DFT results

amorphous InGaZnO4 of low density (5.24 g/cm³), In atom (bonded to 5 O; 3.66 Å from the defect) at interstitial H (charge +1; as a hydroxyl; nearest metals Ga at 2.4 Å, Zn at 2.5 Å, Ga at 2.7 Å, Ga at 3.4 Å and Zn at 3.5 Å) | HSE06 on r2SCAN geometries (remark: such values missed their lab check, which had only other elements; a learned potential made the glass) | nuclear quadrupole interaction constant C_Q(¹¹⁵In): -407 MHz